DFT results

In the lab, Mg0.5Zn0.5O (alloy) shows a band gap of 4.5 eV (film). Within DFT-HSE06, MgZnO2 (I41/amd) (-1.5% biaxial strain in the (001) plane) is found to have a theoretical energy gap of 3.63 eV.